According to rev-vdW-DF2, an ordered monolayer of the thiol C6H5F9S (R-SH → RS* + ½ H2, R = 1H,1H,2H,2H-perfluorohexyl) on bare Cu(111) (3.64 molecules per nm², 2 per cell) (remark: this kind of calculation missed its lab check; without the metal adatoms that real thiolates bind; such tilts were far too large) has an average inclination of the tails to the substrate normal of 35.5 degrees.